DFT results

At the r2SCAN level, the vacancy-Y pair (V_O–Y_Hf) in HfO2 (Pca2_1) shows a metastable (-/2-) CTL above the VBM of 4.71 eV and a metastable (2-/3-) CTL above the VBM of 4.58 eV.

According to r2SCAN with HSE06 band edges, a P-on-B antisite (P_B) in B2AsP (P-4m2) has a FWHM at 300 K of the luminescence from hole capture by a centre of charge +1 of 0.27 eV.

At the r2SCAN+rVV10 with HSE06 band edges level, interstitial In in SrIn2S4 (Fddd) (remark: further charges may be stable) shows a ZPL energy for electron capture by the +2 charge state of 2.39 eV, a lattice reorganization energy λ (e⁻ capture, initial q = +2) of 0.71 eV, a mean energy of the phonons coupled to electron capture by a center of charge +2 of 24 meV, a HR factor S, lower limit (e⁻ capture, charge state +2) of 29.4, a classical electron capture barrier for charge state +2 of 1.01 eV and a free-to-bound emission peak (radiative electron capture, initial q = +2) of 1.69 eV.

According to r2SCAN, Hf2Al4C5 (R-3m) has a DOS at EF with SOC of 0.16 per eV per atom and a cohesive energy with SOC of 6.39 eV per atom.

At the r2SCAN level, the (001) surface of YMn8Fe4 (Cm) (ending in 2 Mn over 2 Mn and 2 Fe) shows a workfunction of 3.7 eV.

According to r2SCAN with HSE06 band edges, C substituting for N (C_N) in SrTiN2 (P4/nmm) (Wyckoff 2a (0.75, 0.25, 0), at the chemical potential limit that most favors the defect) has a formation energy (EF = Eg/2) of 1.54 eV.

According to r2SCAN+rVV10 with HSE06 band edges, In substituting for Cd (In_Cd) in Ag2CdGeTe3Se (Cm) (under the most favorable growth conditions for the defect) has a formation energy (EF = Eg/2) of 0.41 eV.

At the HSE06 level, the (001) surface of Fe(SeO3)F (P21/c) (ending in O over Se, from the bulk band edges) shows an E_vac − E_VBM of 7.5 eV.

According to r2SCAN, the (100) surface of SrNdCuS3 (Pnma) (ending in S over Nd and S) (remark: 4f levels left out) has an energy of occupied surface states above the valence band maximum of 0.31 eV and an average surface stress (fxx + fyy)/2 (positive in tension) of -0.1 N/m.

At the r2SCAN level, the (001) surface of orthorhombic OsB2 (Pmmn) (ending in Os over 2 B) shows an average surface stress (fxx + fyy)/2 (positive in tension) of 1.9 N/m.

According to r2SCAN, a KCu2H3Se2O10(11-2) slab (C2/m) (outermost layer half a layer of O, subsurface O (out of HO2), KSe (out of KCuHSe2O2), O (out of HO2), half a layer of O and Cu and, on the other side, outermost layer half a layer of O, subsurface HO (out of HO2), CuHSeO2 (out of KCuHSe2O2), HO (out of HO2), half a layer of O and Cu) has an avg. surface energy γs of 0.43 J/m², an energy of occupied surface states above the valence band maximum of 0.21 eV and a directionally averaged mean tensile surface stress f of 0.0 N/m.

At the PBE0 level, Al on La's site next to interstitial O in hexagonal La2O3 (P-3m1) (remark: the host may rearrange around Al_La–O_i(+2)) shows a (2+/+) CTL above the VBM of 1.46 eV.